Simulation summary

## a-SiO2 slab with 4.1 surface OH per nm², reaction [C6H14Si]H* + RuO4 → [C6H14Si]ORuO2(OH)* at a full inhibitor layer of butyl(dimethylamino)dimethylsilane (bound by SiMe2(nBu)(NMe2) + H* → SiC6H15* + C2H7N; 2.1 per nm²), less one molecule per cell,, 1.45 nm² cell, gas at 10 Pa
transition-state theory on optB88-vdW//r2SCAN+rVV10 results
remark: not checked against measurements; one patch of a glass that a learned potential made; the slab has a lower form; with estimated vibrations
Arrhenius activation energy for reaction from the adsorbed state (250 °C): 1.01 eV
log10 of the surface reaction rate constant relative to the adsorbed state, k in s⁻¹, T = 250 °C: 2.3
log10(k_rev/s⁻¹) at 250 °C: -0.2
log10 of the reactive sticking probability at 250 °C: -8.8